{"formula": "reaction Ti(N(CH3)2)3(Cp)* → Ti(cyclo[CCHCHCHCH])(N(CH3)2)3* + H* on Si-terminated C54-TiSi2(111) precovered with 17.6 Ti per nm²", "case": "slab area 1.82 × 10⁻¹⁴ cm² per cell", "xc": "optB88-vdW//rev-vdW-DF2", "remark": "the same calculation in rev-vdW-DF2 missed its lab check on clean surfaces' barriers; the program warned about an electronic state; the clean surface was searched harder than the layer; it binds differently on the clean surface", "ΔETS relative to the clean surface (gas-phase reference for both) [eV]": -3.24}
{"formula": "the reaction Si2H6* + F* → SiH3SiH2* + HF* on Si-terminated Mo3Si(110) precovered with 14.8 F per nm²", "case": "1.35 nm² cell", "xc": "RPBE//rev-vdW-DF2", "remark": "the layer has a lower arrangement that the search missed; the barrier may be too high, as the path starts above the reactants' lowest state; the surface itself rearranges; the layer rearranges into a higher form than its reference, and a lower one may exist; may include a further rebuilding of the surface; the clean surface was searched harder than the layer; it binds differently on the clean surface", "ΔETS relative to the clean surface (gas-phase reference for both) [eV]": 3.24}
{"formula": "reaction AlH3(N(CH3)3)* → AlH3* + N(CH3)3* on Al-terminated RuAl(100) precovered with 1.9 chd per nm²", "case": "1.61 nm² cell, chd: 1,3-cyclohexadiene", "xc": "RPBE//rev-vdW-DF2", "remark": "only an estimate, as no saddle converged; the clean surface's cell may differ in width", "ΔETS relative to the clean surface (gas-phase reference for both) [eV]": -0.04}
{"formula": "Al(CH3)2Cl* → Al(CH3)Cl* + CH3* over IrAl(110) terminated by Al and Ir, CH3 precoverage 7.8 nm⁻²", "case": "slab area 1.02 × 10⁻¹⁴ cm² per cell", "xc": "r²SCAN+rVV10//rev-vdW-DF2", "remark": "the same calculation in rev-vdW-DF2 missed its lab check on clean surfaces' barriers; the barrier may be too high, as the path starts above the reactants' lowest state; a structure isn't fully relaxed; it binds differently on the clean surface; the clean surface's value is doubtful", "ΔETS relative to the clean surface (gas-phase reference for both) [eV]": 3.35}